Zn$_{2}$CaPSb in Pmmm; GGA-PBEsol; density: 4.850 g/cm³; mean distance to the nearest neighbour: 2.581 Å; lattice constant a: 3.752 Å; lattice constant b: 5.362 Å; lattice constant c: 5.506 Å; mean distance from the Sb site to its 2 nearest neighbours: 3.009 Å
GaIn$_{2}$NSb$_{2}$ in Imm2; GGA-PBE; density: 6.217 g/cm³; mean distance to the nearest neighbour: 2.322 Å; lattice constant a: 3.352 Å; lattice constant b: 14.37 Å; lattice constant c: 6.178 Å; mean distance from the N site to its 4 nearest neighbours: 2.118 Å